compound & space group & functional & compression modulus [GPa] \\
\hline
MgLi2SiTe4 & I-42m & vdW-DF-cx & 30 \\
KVS$_{2}$O$_{8}$ & C2/m, #12 & PET-OMat-S (machine-learned potential) & 33 \\